DFT results

monoclinic P5 Sc1 (P21/m, monoclinic) by r2SCAN -> mean Bader effective charge QB of Sc 1.73 e, mean Bader effective charge QB of P -0.35 e
MgCo2NiC (P4/mmm) by r2SCAN -> mean Bader effective charge QB of Mg 1.60 e, mean Bader effective charge QB of Co -0.06 e, mean Bader effective charge QB of Ni -0.22 e, mean Bader effective charge QB of C -1.25 e
Ba2PdS3 (Immm) by r2SCAN+rVV10 -> mean Bader effective charge QB of Ba 1.46 e, mean Bader effective charge QB of Pd 0.31 e, mean Bader effective charge QB of S -1.08 e
tetragonal Br3 In1 Li2 (P-4m2, tetragonal) by r2SCAN+rVV10 -> mean Bader effective charge QB of Li 0.89 e, mean Bader effective charge QB of In 0.74 e, mean Bader effective charge QB of Br -0.84 e
triclinic Bi1 Mn2 O6 Sn1 (P1, triclinic) by r2SCAN+U -> mean Bader effective charge QB of Bi 1.97 e, mean Bader effective charge QB of Mn 1.67 e, mean Bader effective charge QB of Sn 2.52 e, mean Bader effective charge QB of O -1.30 e
hexagonal Bi2 Ca6 Ni1 (P-62m, hexagonal) by r2SCAN+rVV10 -> mean Bader effective charge QB of Ca 1.26 e, mean Bader effective charge QB of Ni -3.11 e, mean Bader effective charge QB of Bi -2.21 e
hexagonal Al9 Fe2 Mg1 (P6/mmm, hexagonal) by r2SCAN -> mean Bader effective charge QB of Mg 1.39 e, mean Bader effective charge QB of Fe -4.32 e, mean Bader effective charge QB of Al 0.81 e
orthorhombic Cs2 Na1 Sb2 Tl1 (Ibam, orthorhombic) by r2SCAN+rVV10 -> mean Bader effective charge QB of Cs 0.69 e, mean Bader effective charge QB of Na 0.80 e, mean Bader effective charge QB of Tl 0.07 e, mean Bader effective charge QB of Sb -1.13 e
CaLaAg4Si4 (P4/mmm) by r2SCAN -> mean Bader effective charge QB of Ca 1.43 e, mean Bader effective charge QB of La 1.53 e, mean Bader effective charge QB of Ag -0.35 e, mean Bader effective charge QB of Si -0.39 e
hexagonal Ga3 In3 Sn1 (P63/m, hexagonal) by r2SCAN -> mean Bader effective charge QB of In 0.13 e, mean Bader effective charge QB of Ga -0.09 e, mean Bader effective charge QB of Sn -0.12 e
monoclinic Cr1 Ge1 Te3 Tl1 (P21/m, monoclinic) by r2SCAN+rVV10 -> mean Bader effective charge QB of Tl 0.49 e, mean Bader effective charge QB of Cr 1.03 e, mean Bader effective charge QB of Ge 0.29 e, mean Bader effective charge QB of Te -0.61 e
monoclinic Fe2C2N3H3F5 (C2/c, monoclinic) by r2SCAN -> mean Bader effective charge QB of Fe 1.85 e, mean Bader effective charge QB of C 1.12 e, mean Bader effective charge QB of N -1.01 e, mean Bader effective charge QB of H 0.31 e, mean Bader effective charge QB of F -0.77 e
triclinic Ni5 Pt2 V2 (P-1, triclinic) by r2SCAN -> mean Bader effective charge QB of V 1.19 e, mean Bader effective charge QB of Ni -0.12 e, mean Bader effective charge QB of Pt -0.88 e
cubic S8 Sc6 Y1 (Fm-3m, cubic) by r2SCAN -> mean Bader effective charge QB of Y 1.85 e, mean Bader effective charge QB of Sc 1.69 e, mean Bader effective charge QB of S -1.50 e
triclinic Cs1 S4 Sb2 (P-1, triclinic) by r2SCAN+rVV10 -> mean Bader effective charge QB of Cs 0.82 e, mean Bader effective charge QB of Sb 1.22 e, mean Bader effective charge QB of S -0.81 e
orthorhombic Ca1 Ni1 Zn1 (Imma, orthorhombic) by r2SCAN -> mean Bader effective charge QB of Ca 1.27 e, mean Bader effective charge QB of Ni -0.79 e, mean Bader effective charge QB of Zn -0.47 e
tetragonal Hf1 Ni4 Sb4 Ti2 (I-42m, tetragonal) by r2SCAN -> mean Bader effective charge QB of Hf 1.61 e, mean Bader effective charge QB of Ti 1.41 e, mean Bader effective charge QB of Ni -0.75 e, mean Bader effective charge QB of Sb -0.35 e
Sr(AsF6)2 (Pm-3m) by r2SCAN -> mean Bader effective charge QB of Sr 1.85 e, mean Bader effective charge QB of As 3.27 e, mean Bader effective charge QB of F -0.70 e
rhombohedral Fr1 Se2 Y1 (R-3m, rhombohedral) by r2SCAN+rVV10 -> mean Bader effective charge QB of Fr 0.78 e, mean Bader effective charge QB of Y 1.98 e, mean Bader effective charge QB of Se -1.38 e
rhombohedral I12 Ru1 Y7 (R-3, rhombohedral) by r2SCAN+rVV10 -> mean Bader effective charge QB of Y 1.70 e, mean Bader effective charge QB of Ru -3.19 e, mean Bader effective charge QB of I -0.73 e
YCo6Zn6 (Immm) by r2SCAN -> mean Bader effective charge QB of Y 1.70 e, mean Bader effective charge QB of Co -0.26 e, mean Bader effective charge QB of Zn -0.02 e
tetragonal Au2 Ru1 Zn5 (I4/mmm, tetragonal) by r2SCAN -> mean Bader effective charge QB of Ru -0.55 e, mean Bader effective charge QB of Au -0.52 e, mean Bader effective charge QB of Zn 0.32 e
orthorhombic Ir1 Ni1 (Pmma, orthorhombic) by r2SCAN -> mean Bader effective charge QB of Ni 0.28 e, mean Bader effective charge QB of Ir -0.28 e
Sr2NiRh2 (Cmce) by r2SCAN -> mean Bader effective charge QB of Sr 1.27 e, mean Bader effective charge QB of Ni -0.43 e, mean Bader effective charge QB of Rh -1.06 e
monoclinic Au1 Se6 Ta2 (C2/m, monoclinic) by r2SCAN+rVV10 -> mean Bader effective charge QB of Au 0.03 e, mean Bader effective charge QB of Ta 1.81 e, mean Bader effective charge QB of Se -0.61 e
Zr3Ag (Imm2) by r2SCAN -> mean Bader effective charge QB of Zr 0.48 e, mean Bader effective charge QB of Ag -1.43 e
CaPd2Al (P63/mmc) by r2SCAN -> mean Bader effective charge QB of Ca 1.41 e, mean Bader effective charge QB of Pd -1.46 e, mean Bader effective charge QB of Al 1.51 e
trigonal Al1 Hf2 Pd4 Zn1 (P-3m1, trigonal) by r2SCAN -> mean Bader effective charge QB of Hf 1.82 e, mean Bader effective charge QB of Pd -1.39 e, mean Bader effective charge QB of Zn 0.25 e, mean Bader effective charge QB of Al 1.67 e
hexagonal As1 Hf2 N1 (P63/mmc, hexagonal) by r2SCAN -> mean Bader effective charge QB of Hf 1.77 e, mean Bader effective charge QB of As -1.54 e, mean Bader effective charge QB of N -2.01 e
Y3ScCSb2 (Immm) by r2SCAN -> mean Bader effective charge QB of Y 1.62 e, mean Bader effective charge QB of Sc 1.50 e, mean Bader effective charge QB of C -2.29 e, mean Bader effective charge QB of Sb -2.04 e
triclinic Fe1 N3 Np1 Rb1 (P-1, triclinic) by r2SCAN -> mean Bader effective charge QB of Rb 0.82 e, mean Bader effective charge QB of Fe 1.21 e, mean Bader effective charge QB of Np 2.22 e, mean Bader effective charge QB of N -1.42 e
orthorhombic Mn3 Zn5 (Cmmm, orthorhombic) by r2SCAN -> mean Bader effective charge QB of Mn 0.37 e, mean Bader effective charge QB of Zn -0.22 e